Q: What does r2SCAN give for MgInF5 (C2/c)?
A: The temperature coefficient of the conduction band edge at 300 K (fixed lattice) is -0.68 meV/K, the zero-point renormalization of the conduction band minimum at fixed lattice parameters is -268 meV and the CB edge energy shift ΔE$_c$ at 300 K excluding lattice expansion is -393 meV.

Task: estimate the r2SCAN result for Y$_3$CuGeSe$_7$ (P6$_3$, #173).
Answer: valence band edge slope dE_v/dT at 300 K with fixed lattice parameters 0.23 meV/K, shift of the valence band top due to zero-point vibrations in a fixed cell 42 meV and VB edge energy shift ΔE$_v$ at 300 K excluding lattice expansion 89 meV

Task: estimate the r2SCAN result for Mg$_3$Nb$_6$O$_{11}$ (P-3m1, #164) (remark: By 300 K the gap moves by over half of itself, which is too much for a theory of second order).
Answer: valence band edge slope dE_v/dT at 300 K with fixed lattice parameters 0.16 meV/K, shift of the valence band top due to zero-point vibrations in a fixed cell 110 meV and VB edge energy shift ΔE$_v$ at 300 K excluding lattice expansion 136 meV

Q: What does r2SCAN give for Y$_3$CuGeS$_7$ (P6$_3$, #173)?
A: The temperature coefficient of the conduction band edge at 300 K (fixed lattice) is -0.47 meV/K, the zero-point renormalization of the conduction band minimum at fixed lattice parameters is -109 meV and the CB edge energy shift ΔE$_c$ at 300 K excluding lattice expansion is -197 meV.

Task: estimate the r2SCAN result for 2H-YCuO2 (P63/mmc).
Answer: temperature coefficient of the conduction band edge at 300 K (fixed lattice) -0.41 meV/K, zero-point renormalization of the conduction band minimum at fixed lattice parameters -132 meV and CB edge energy shift ΔE$_c$ at 300 K excluding lattice expansion -214 meV

Q: What does r2SCAN give for PtS (P42/m)?
A: The temperature coefficient of the conduction band edge at 300 K (fixed lattice) is -0.09 meV/K, the zero-point renormalization of the conduction band minimum at fixed lattice parameters is -15 meV and the CB edge energy shift ΔE$_c$ at 300 K excluding lattice expansion is -35 meV.

Q: What does r2SCAN give for ScAlO$_3$ perovskite?
A: The valence band edge slope dE_v/dT at 300 K with fixed lattice parameters is 0.23 meV/K, the shift of the valence band top due to zero-point vibrations in a fixed cell is 285 meV and the VB edge energy shift ΔE$_v$ at 300 K excluding lattice expansion is 315 meV.

Q: What does r2SCAN give for 9R perovskite BaSiO$_3$?
A: The temperature coefficient of the conduction band edge at 300 K (fixed lattice) is -0.43 meV/K, the zero-point renormalization of the conduction band minimum at fixed lattice parameters is -257 meV and the CB edge energy shift ΔE$_c$ at 300 K excluding lattice expansion is -322 meV.